Simulation summary

Within PBE+D3(BJ), AlBN2 (P-3m1) (at 6 GPa) is found to have an electron effective mass of 0.52 electron masses.

Within r²SCAN, ordered Ga0.75Al0.25P (Cm) (remark: doubtful) is found to have an electron effective mass of 0.33 electron masses.

rutile SnO2 (P4_2/mnm) (uniaxial strain ε = +3% along [001]) was studied in PBE, where its electron effective mass equals 0.14 electron masses. Experimentally, unstrained SnO2 (P42/mnm) has an electron mass of 0.3 m_e (density-of-states).

Within PBEsol, TiSiO4 (P6_3mc) (fixed SnSiO4 cell) is found to have an electron effective mass of 3.08 electron masses.